formula  symmetry  system  method  result
V₆TaMo  P4/mmm, No. 123  -  rMS-RPBEl  computed band gap 0.0 eV
PdLiIn2  Fm-3m  -  hybrid DFT (HSE06)  volume per atom 18 Å3/atom
LaCoZn  P6̄m2, No. 187  -  PET-OMat-S (machine-learned potential)  ΔEf -0.2 eV/atom
NbGaF₆  P312, No. 149  (0001) biaxial strain, ε = +0.8%  rMS-RPBEl  energy relative to the unstrained structure -0.239 meV per atom; mean biaxial stress (tension positive) 0.095 GPa
Ag₂InAlS₂Se₂  C2, No. 5  -  hybrid DFT (HSE06)  mean bond length between the Ag site and its 4 nearest neighbours 2.632 Å
GeSi7C2  R3m  -  hybrid DFT (HSE06)  ΔEf 0.3 eV/atom
Y₂CoNiIn₄  Amm2, No. 38  -  PET-OMat-S (machine-learned potential)  G_Hill 31.60 GPa; Hill-averaged Young's modulus 83.49 GPa; max. Γ phonon freq. (computed cell) 193.3 cm⁻¹; YNiIn₂–YCoIn₂ mixing energy (Cmcm endmembers as reference) -1.397 meV per atom; Poisson's ratio (Hill) 0.321; polycrystalline longitudinal sound velocity 4.006 km s⁻¹
KBaTi₂O₆  Fm3̄m, No. 225  -  PET-OMat-S (machine-learned potential)  G_Hill 91.97 GPa; Hill-averaged Young's modulus 228.6 GPa; second-order elastic constant C11 277.0 GPa; second-order elastic constant C12 83.83 GPa; second-order elastic constant C44 89.03 GPa; Poisson's ratio (Hill) 0.243